Calculated properties

compound & space group & system & method & remark & result \\
\hline
FeIr$_{2}$Pt (100) surface & I-4m2 & 7.6-Å-thick slab & HSE06 & - & computed band gap 0.00 eV \\
Sc2Ir3Zn & P-3m1 & - & r²SCAN+SOC & - & density of states within about 0.2 eV of the Fermi level 0.300 states/eV per atom \\
Ti$_{4}$Mo$_{3}$ & C2/m & - & r2SCAN & - & density of states within about 0.2 eV of the Fermi level 1.224 states/eV per atom \\
InSeS & P2$_{1}$/c & neutral H$_{i}$ defect, relative to the pure elements, supercell of 24 atoms & SOGGA11 & doubtful: it includes the strain energy of another functional's geometry & formation energy 1.04 eV \\